DFT results

Task: estimate the r2SCAN+rVV10 result for the reaction O-Ni(C5H5)* + H2S → O-Ni(SH)* + CpH (co-reactant's ligand exchange; following O-H* + NiCp2 → O-Ni(C5H5)* + CpH; the grafted Ni is bonded to one O of the surface) on SiO2(101) surface (α-cristobalite) bearing 4.9 OH/nm² as single silanols (1.63 nm² cell).
Answer: difference in zero-point energy between the transition state and the adsorbed state -0.04 eV, zero-point energy correction to the transition-state energy relative to the separated reactants 0.06 eV, ΔE_ZPE of adsorption, prior to reaction 0.09 eV and ΔZPE of reaction (separated reactants → separated products) 0.08 eV